InScO3 (R32, No. 155), neutral copper interstitial (Cu_i), pure-element reservoirs, 40-atom supercell
functional: PET-OMat-S (machine-learned potential)
formation energy E_f: 3.19 eV

Na2SeO3 (sodium selenite) (P321, No. 150), neutral sodium vacancy (V_Na) (site 2 of 3), pure-element reservoirs, 36-atom supercell
functional: MACE-MPA-0 (machine-learned potential)
formation energy E_f: 2.63 eV

Na3TaS4 (sodium tetrathiotantalate) (P-43m, No. 215), neutral sulfur vacancy (V_S), pure-element reservoirs, 32-atom supercell
functional: PET-OMat-S (machine-learned potential)
formation energy E_f: 3.89 eV

PbSnGe2Se4 (Pm, No. 6), neutral germanium vacancy (V_Ge) (site 1 of 2), pure-element reservoirs, 32-atom supercell
functional: DFT-LDA
formation energy E_f: 1.34 eV

Ga3AsSb2 (P3m1, No. 156), neutral copper interstitial (Cu_i), pure-element reservoirs, 24-atom supercell
functional: DFT (PBE)
formation energy E_f: 1.46 eV

Ta3CN2 (P-6m2), neutral C vacancy, 24-atom cell, from the pure elements
functional: PET-MAD-S 1.6 (machine-learned potential)
formation energy E_f: 2.12 eV

α-Al2S3 (P61), neutral Al vacancy (5-fold site), 30-atom cell, Al-rich
functional: PBE+D3
remark: doubtful: it includes the strain energy of another functional's geometry
formation energy E_f: 5.42 eV

Na2Al2SiGe (P4mm), neutral Al vacancy, 24-atom cell, from the pure elements
functional: DFT-LDA
remark: doubtful: it includes the strain energy of another functional's geometry
formation energy E_f: 1.53 eV

Ti2HfCN2 (P3m1), neutral N vacancy (next to 3 Hf and 3 Ti), under +2.4% of biaxial strain in the (0001) plane, 24-atom cell, from the pure elements
functional: PET-MAD-S 1.6 (machine-learned potential)
formation energy E_f: 3.43 eV

ordered GaSe0.5S0.5 (P3m1, No. 156), neutral antisite gallium on the selenium sublattice (Ga_Se) (site 2 of 2), pure-element reservoirs, 32-atom supercell
functional: PBE+D4
remark: doubtful: it includes the strain energy of another functional's geometry
formation energy E_f: 3.10 eV

TiWAl6 (C2/m), neutral C interstitial, 24-atom cell, from the pure elements
functional: DFT (PBE)
formation energy E_f: 1.28 eV

Pt3S2Se4 (P-3m1, No. 164), neutral selenium vacancy (V_Se) (site 1 of 2), pure-element reservoirs, 36-atom supercell
functional: optB88-vdW
remark: doubtful: it includes the strain energy of another functional's geometry
formation energy E_f: 1.47 eV

ordered Sn0.5Si0.5C (P3m1, No. 156), neutral tin vacancy (V_Sn) (site 2 of 3), pure-element reservoirs, 36-atom supercell
functional: SevenNet-0 (machine-learned potential)
formation energy E_f: 4.89 eV

Ti2ZrC3 (P-3m1, No. 164), neutral carbon vacancy (V_C) (next to 6 Ti), pure-element reservoirs, 24-atom supercell
functional: SevenNet-l3i5 (machine-learned potential)
formation energy E_f: 0.17 eV

ordered W0.75Mo0.25Si2 (P2/m, No. 10), neutral silicon vacancy (V_Si) (site 3 of 4), pure-element reservoirs, 24-atom supercell
functional: DFT (PBEsol)
formation energy E_f: 3.04 eV

HfNBr (Pmmn), neutral Br vacancy, 24-atom cell, from the pure elements
functional: optB88-vdW
remark: doubtful: it includes the strain energy of another functional's geometry
formation energy E_f: 4.42 eV